Computed values

* SnNi3Sc4 in C2/m: vdW-DF2 DOS near E_F (about ±0.4 eV) 0.745 states/eV per atom